| Formula | System | Method | Remark | Result |
|---|---|---|---|---|
| MgZnO2 (Pmc21) with Sb on 6.25% of the Mg sites (1.3×10²¹ cm⁻³) | ordered alloy, periodic array of neutral dopants, at the undoped r2SCAN lattice, site symmetry m, no spin-orbit coupling | TASK on r²SCAN geometries | the same calculation in HSE06 missed its lab check; another form is close in energy, and other methods may prefer it | electron optical effective mass along a from the rigid bands of the pristine host at equal carrier density 0.502 m_e; m_opt,b of the pristine host under rigid-band electron doping to the same carrier concentration 0.531 m_e; electron optical mass parallel to c for the rigid-band host at equal carrier concentration 0.513 m_e |
| O vacancy near the SiO2/strained-Si0.75Ge0.25(110) interface, strain set by Si | 3.5 Å into the amorphous SiO2 from interface 1, at a site bonded to 2 Si, Fermi level at the VBM of Si0.75Ge0.25, against O2 molecules | HISS | one site in one model; not checked against measurements | E^f (q = 0) 6.09 eV |
| bare Pd(111) | reaction WCl5 → WCl4* + Cl* (dissociative adsorption), 1.05 nm² cell | transition-state theory on r²SCAN+rVV10 | this method missed its lab check on barriers; its electronic state is in doubt; r2SCAN+rVV10's magnetism here may be an artefact | log10 of the rate constant in s⁻¹ from the adsorbed state at 100 °C 10.5; log10 of the rate constant in s⁻¹ from the adsorbed state at 200 °C 11.0; log10 of the rate constant in s⁻¹ from the adsorbed state at 300 °C 11.4; log10 of the rate constant in s⁻¹ from the adsorbed state at 400 °C 11.6 |
| the aqueous oxidation of the In-As bond of In(OH)2(H2O)-AsH2 (a cluster model of InAs) by H2O2 with H3O⁺ | 3 further explicit waters, etchant at 1 mol/L, its parts already together, multistep oxidation | LC-ωPBE-D3(BJ)/SMD//B3LYP-D4 | this method missed its lab check; the vibrations don't confirm a saddle; includes the metal's uptake of water; the metal may hold too few waters | Gibbs free energy change from the isolated reactants to transition state 3 (indium–arsenic bond scission) at 25 °C -312.9 kJ/mol |